Simulation summary

r²SCAN+rVV10 predicts that the BaMnP$_2$Se$_8$ (10$\bar{1}$0) surface (space group P$\bar{3}$, trigonal) (10.5 Å film) has an E$_{vac}$ − E$_{CBM}$ of 5.58 eV.
GGA-PBEsol predicts that a zinc atom occupying a niobium lattice site (12-fold site) in Nb$_5$Te$_4$ (space group I4/m, tetragonal) (1 in 25) (remark: doubtful: it relaxed to a cell whose proportions differ from the given one's by over 8%) has a D(E) averaged from about 0.4 eV below to about 0.4 eV above E$_F$ of 0.650 states/eV per atom.
r²SCAN+SOC gives a boron atom occupying an oxygen lattice site in La$_2$BiO$_2$ (space group I4/mmm, tetragonal) (10% B) a D(E) averaged from about 0.4 eV below to about 0.4 eV above E$_F$ of 0.234 states/eV per atom.
r²SCAN gives a neutral ruthenium antisite on the rhodium site (site 1 of 2) in RuRh$_3$Al$_4$ (space group Pmmm, orthorhombic) (32-atom cell) a mean radial shift ⟨Δr⟩ of the defect's first neighbours (negative if inward) of -0.022 angstrom and a maximum displacement of a host atom from its unrelaxed position of 0.025 angstrom.
GAM gives the CoPd (10$\bar{1}$1) surface (space group R$\bar{3}$m, rhombohedral) (9.1 Å film) (remark: doubtful: it includes the strain energy of another functional's geometry) a specific surface energy of 1.36 J/m^2.
r²SCAN gives a carbon atom occupying an arsenic lattice site (8-fold site) in HfZrTiPd$_2$Ni$_2$As$_4$ (space group Pm, monoclinic) (1 in 16) a computed E$_{LUMO}$ − E$_{HOMO}$ of 0.000 eV.
HSE predicts that a silicon atom occupying a nitrogen lattice site (site 3 of 3) in Ca$_2$LaTaN$_4$ (space group Pmn2$_1$, orthorhombic) (1 in 16) has a lattice constant a of 7.683 angstrom, a lattice constant b of 6.762 angstrom, a c-axis lattice parameter of 5.692 angstrom, a ⟨d$_{NN}$⟩ at the dopant site of 2.483 angstrom and a ΔV/V (per-atom volumes) of 4.942 %.
GGA-PBEsol gives Al$_3$B$_2$P$_5$ (space group Imm2, orthorhombic) a Θ$_D$ (elastic) of 656.8 K.
MS-B86bl predicts that Al substituting for Mg in MgTiGa2 (space group P4/mmm) (1 in 8) has a D(E) averaged from about 0.4 eV below to about 0.4 eV above E$_F$ of 0.425 states/eV per atom.
HSE gives Si substituting for Ga in AgCu2GaS4 (space group I-42m) (1 in 4) a D(E) averaged from about 0.4 eV below to about 0.4 eV above E$_F$ of 0.506 states/eV per atom.
GGA-PBEsol gives the RuZn$_2$Si (10$\bar{1}$0) surface (space group P6$_3$/mmc, hexagonal) (3.4 Å film) a vacuum work function of 3.93 eV.
HSE predicts that a silver atom occupying a germanium lattice site in GeHfO$_3$ (space group R3m, rhombohedral) (1 in 7) has a computed largest spacing between adjacent energy levels near the Fermi level of 3.810 eV, a computed E$_{LUMO}$ − E$_{HOMO}$ of 0.000 eV, a total magnetization of the cell of 1 μB and a highest spin magnetic moment among all atomic sites of 0.066 μB.
r²SCAN+SOC predicts that the (11-20) surface of Ba2AgSi (space group R3m) (6.8 Å film) (remark: doubtful: it includes the strain energy of another functional's geometry) has a specific surface energy of 0.55 J/m^2.
r²SCAN gives neutral copper in an interstitial position in ordered Ga$_{0.2}$Al$_{0.8}$Sb (space group I$\bar{4}$, tetragonal) (30-atom cell) (remark: doubtful: the moment doesn't fit the electron count, so bands are partly filled on this k-mesh) a computed largest spacing between adjacent energy levels near the Fermi level of 0.596 eV and a computed E$_{LUMO}$ − E$_{HOMO}$ of 0.000 eV. Measurements on Ga0.2Al0.8Sb (alloy, F-43m) find a band gap of 1.49 eV (300 K, cast ingot, p-type 8.6e17 to 2.8e18 cm-3, optical).
OFR2 gives a gallium atom occupying a germanium lattice site (next to 3 Hf and 6 Rh) in HfRhGe (space group P31m, trigonal) (1 in 9) (remark: doubtful: it includes the strain energy of another functional's geometry) a substitution energy E$_{sub}$ of -0.01 eV.
PET-OMAD-S (machine-learned potential) predicts that Ca8Pd6CuAg (space group Fmm2) has an atomic volume of 22.9 A^3/atom.
WC predicts that Sb$_3$Te$_4$ (space group Cmmm, orthorhombic) has a D(E) averaged from about 0.4 eV below to about 0.4 eV above E$_F$ of 0.387 states/eV per atom.
r²SCAN gives a platinum atom occupying a palladium lattice site (site 2 of 3) in Ba$_2$Pd$_4$SbBi$_3$ (space group C222, orthorhombic) (1 in 12) (remark: doubtful: it includes the strain energy of another functional's geometry) a substitution energy E$_{sub}$ of 0.07 eV.
optB86b-vdW predicts that an aluminum atom occupying a molybdenum lattice site in a sheet of NbMoS$_4$ (under +4% of biaxial strain in its plane, 16.7% Al) has a D(E) averaged from about 0.4 eV below to about 0.4 eV above E$_F$ of 0.451 states/eV per atom.
evGW0@r²SCAN gives Hf$_2$TiGeO$_8$ (space group P2, monoclinic) a computed largest spacing between adjacent energy levels near the Fermi level of 5.822 eV and a computed E$_{LUMO}$ − E$_{HOMO}$ of 5.822 eV.
PBEsol+DMFT predicts that the MnPt$_3$Sb$_8$ (0001) surface (space group R$\bar{3}$, rhombohedral) (3.7 Å film) (remark: not the ground state) has a maximum dynamically screened moment of a d shell in the paramagnetic state of 3.372 μB and a maximum instantaneous local moment of a d shell of 3.527 μB.
HSE12 predicts that As$_2$O$_3$ (arsenic trioxide) (space group P2$_1$, monoclinic) has a computed bandgap energy of 5.02 eV. Experiment gives As2O3 (phase not stated) a band gap of 4.0 eV (approximate value).
r²SCAN gives a neutral Hf vacancy (site 1 of 2) in ScIn2Hf4N7 (space group C2/m) (28-atom cell) a mean radial shift ⟨Δr⟩ of the defect's first neighbours (negative if inward) of 0.138 angstrom and a maximum displacement of a host atom from its unrelaxed position of 0.209 angstrom.
TM predicts that ScAlV$_2$O$_8$ (space group I$\bar{4}$m2, tetragonal) (remark: doubtful: the cell and its end members may not have kept one structure) has an E$_{mix}$ (ref. ScVO$_4$ and AlVO$_4$, both I41/amd) of 64.45 meV/atom.
HSEsol gives Fe$_5$Al$_2$ (space group R$\bar{3}$m, rhombohedral) a computed bandgap energy of 0.00 eV.
HSE predicts that Bi substituting for Se in Cu3SbSe4 (space group P-43m) (1 in 16) has a D(E) averaged from about 0.4 eV below to about 0.4 eV above E$_F$ of 0.227 states/eV per atom.
GGA-PBEsol predicts that TaPtSi (space group F$\bar{4}$3m, cubic) has an atomic volume of 17.5 A^3/atom.
r²SCAN+D3(BJ)-ATM predicts that the AgBiOSe (101) surface (space group P4/nmm, tetragonal) (7.3 Å film) has a specific surface energy of 0.80 J/m^2.
GGA-PBEsol gives the ordered Ta$_{0.2}$Nb$_{0.8}$Ru (101) surface (space group P4/m, tetragonal) (11.2 Å film) a specific surface energy of 2.78 J/m^2.
r²SCAN gives Y$_4$SiSeS$_2$ (space group P2/m, monoclinic) a D(E) averaged from about 0.4 eV below to about 0.4 eV above E$_F$ of 0.321 states/eV per atom.
GGA-PBEsol gives the (100) surface of Ta6Nb5 (space group C2/m) (5.9 Å film) a vacuum work function of 3.71 eV.
r²SCAN+rVV10 predicts that Si substituting for Al in MgAu4Zn2Al (space group R-3m) (1 in 4) has a substitution energy E$_{sub}$ of 1.67 eV.